Calculated properties

Q: What does DFT-r2SCAN give for tetragonal AuGaCl4 [P-42c, No. 112]?
A: The average volume per atom is 28.9 Å³ per atom.

Q: What does DFT-r2SCAN give for LiPb2GdS4 [I4/mmm]?
A: The ΔH_f is -1.32 eV per atom.